CO/RhSi(011) (MnP-type, Si-terminated, axes b < a < c); r²SCAN+rVV10//rev-vdW-DF2 (remark: the same calculation in rev-vdW-DF2 missed its lab check); adsorbate binding energy (negative = attractive) -1.32 eV; formation energy relative to CH4(g), H2O(g) and H2(g) 1.75 eV
amorphous oxide with a metal composition of In:Ga:Zn = 3:1:1, O atom (bonded to 1 In and 2 Zn; 3.60 Å from the defect) at interstitial H (charge -1; as a hydroxyl; nearest metals In at 2.7 Å, In at 2.8 Å, In at 2.9 Å, Ga at 2.9 Å and Zn at 3.1 Å); LAK on r²SCAN geometries (remark: such values missed their lab check; a learned potential made the glass; it may ionize in a larger cell; metals trap two of the electrons, and in HSE06 such forms are almost never as stable as charge +1; includes a lasting rearrangement of the glass); oxygen-17 quadrupolar coupling C_Q 4.65 MHz
monoclinic ZnGaInO4 in P2/m, Li_Zn-Ga_Zn pair, Ga and Zn ordered in rows, charge 0, atom: Ga with 5 O at 1.88 to 2.13 Å, part of the defect; DFT-r2SCAN; ground-state q_Bader(Ga) 1.94 e; Bader charge difference Δq of Ga (defective minus pristine crystal) 0.01 e
Si(110) with adsorbed H covering the rest of the surface, band of the wag of BH2 bonded to Si (one mode per cell) at the reacting site after the step BH3(g) → BH2* + H* (at two bonded surface atoms (bare Si and bare Si)), 1.3 nm² surface cell; r²SCAN+rVV10 (remark: not checked against measurements; this method's intensities are noisy on Si and Ge, and weak ones by twofold or more; the product may have lower forms); IIR per cell (E ⊥ surface) 1.5 km/mol
H interstitial in amorphous Ga-Zn-O (Ga:Zn = 1:2), number of atoms: 156, sample index: 2, Fermi level: CBM, reference: ½H2; HSE06 (relaxed in HSE06) (remark: a learned potential made the glass; not checked against measurements; includes a lasting rearrangement of the glass); formation energy of the charge -1 defect at its most stable site as an OH group with two electrons trapped alongside 0.21 eV
decomposition of surface-bound RuOF to surface-bound RuO and F on Ru(0001) with 23.6 coadsorbed B atoms per nm², supercell area of 1.02 nm²; r²SCAN+rVV10//rev-vdW-DF2 (remark: the same calculation in rev-vdW-DF2 missed its lab check on clean surfaces' barriers; the layer has a lower arrangement that the search missed; the surface itself rearranges; the search may have missed a lower arrangement of the layer; only an estimate, as no saddle converged); transition-state energy relative to that on the clean surface, both referenced to the gas phase -2.43 eV
180° polarization domain wall on (11-20) in wurtzite-structure Al0.625Sc0.375N, armchair-type inversion domain boundary, one disorder realization with 240 sites; r²SCAN+rVV10; mean Al bond length in the bulk-like region of a domain 1.912 angstrom; mean Sc bond length in the bulk-like region of a domain 2.086 angstrom; average bond length of Al at the domain wall 1.909 angstrom; average bond length of Sc at the domain wall 2.100 angstrom
H-transfer step from adsorbed CH2CH to the Rh(211) surface, CH2CH* → CH2C* + H*; harmonic transition-state theory on optB88-vdW//rev-vdW-DF2 (remark: the same calculation in rev-vdW-DF2 missed its lab check on barriers); decadic logarithm of the forward rate coefficient in s⁻¹ at 200 °C 9.6; decadic logarithm of the forward rate coefficient in s⁻¹ at 300 °C 10.2; decadic logarithm of the forward rate coefficient in s⁻¹ at 400 °C 10.6; log10 of the reverse rate coefficient in s⁻¹ per surface site at 300 °C, for unit coverages of the reacting species 6.4
V_O + N near the interface of a-Al2O3 on a-In3GaZn2O8, at a depth of 0.6 Å in amorphous In3GaZn2O8 from interface 2; DFT-HSE06 (remark: one site in one model; shallow levels aren't counted; includes a wider rearrangement of the stack); preferred charge state for a Fermi level at the valence band top of amorphous In3GaZn2O8 3 e; q at EF = E_CBM of amorphous In3GaZn2O8 -1 e
4H-SiC(0001) surface functionalized with one OH at each top-layer Si site, C atom (bonded to 2 H, C and Al; one of 3 alike) of intact adsorbed AlEt3, surface concentration Γ = 1.02 nm⁻²; PBEsol ΔSCF on r²SCAN+rVV10 geometries (remark: its lab check passed, but had no case like this; an idealized termination); C 1s binding energy (referenced to the vacuum level of the adsorbate-free surface, calibrated to one measured line) 287.71 eV; C 1s binding energy shift relative to the substrate peak -0.15 eV
step in which adsorbed MoBr4 and adsorbed B react to give adsorbed MoBr3 and adsorbed BBr on Mo(110); RPBE//rev-vdW-DF2 (remark: only an estimate, as no saddle converged; a reactant or product has no intact minimum; further bonds break past the saddle); activation barrier with respect to the separately adsorbed reactants 0.88 eV
adsorbate-free NiO(100), reaction Ni* + NbCl5(g) → [1 Nb in Ni's place, with 3 Cl adsorbed]* + NiCl2(g) at a top Ni atom (originally bonded to 5 O), 1.38 nm² supercell; HSE06-D3(BJ)//r²SCAN+rVV10 (remark: not checked against measurements); calculated reaction energy of the conversion reaction -2.09 eV
α-cristobalite SiO2(101) slab with single (Q3) silanols at a coverage of 4.9 nm⁻², Si atom (in C4H12NO3Si; bonded to N and 2 C, and to O of the surface) of the adsorbed product of the step O-SiMe2(NMe2)* + O3 → O-SiMe(NMe2)(CH2-OOOH)* (earlier: SiMe2(NMe2)2 binds at O-H and loses NMe2 as HNMe2), surface concentration Γ = 0.61 nm⁻²; HSE06 ΔSCF on r²SCAN+rVV10 geometries (remark: not checked against measurements; the product may have lower forms); Si 2p3/2 binding energy shift with respect to Si bound to 2 N and 2 C in gas-phase bis(dimethylamino)dimethylsilane 1.27 eV
amorphous In-Ga-Zn oxide (In:Ga:Zn = 1:1:2), O atom (bonded to 1 In and 2 Ga; 3.40 Å from the defect) at an O vacancy holding two H (charge +2; as one H on metal and a hydroxyl; the missing O was bonded to 1 In and 3 Zn; nearest metals Zn at 2.0 Å, Zn at 2.0 Å, In at 2.1 Å, Zn at 2.4 Å and Zn at 3.6 Å); HSE06 on r²SCAN geometries (remark: such values missed their lab check; a learned potential made the glass); oxygen-17 quadrupolar coupling C_Q 4.18 MHz
gas-phase reaction TeCl(NMe2) → TeCl + NMe2; ωB97M-V//PBE0-D3(BJ) (remark: not checked against measurements; spin-orbit coupling is treated only roughly); bond dissociation enthalpy at 298 K 188.4 kJ/mol; ΔGr at 298 K and 1 bar 139 kJ/mol; ΔGr at 500 K and 1 bar 105 kJ/mol; ΔGr at 700 K and 1 bar 71 kJ/mol
amorphous oxide with a metal composition of In:Ga:Zn = 5:1:3, Zn atom (bonded to 4 O; 3.27 Å from the defect) at interstitial H (charge -1; as H on metal; nearest metals Zn at 1.6 Å, Zn at 1.7 Å, Zn at 2.9 Å, In at 2.9 Å and Ga at 3.0 Å); LAK on r²SCAN geometries (remark: such values missed their lab check; a learned potential made the glass; usually not the lowest form at this charge); C_Q (e²qQ/h) of ⁶⁷Zn 27.9 MHz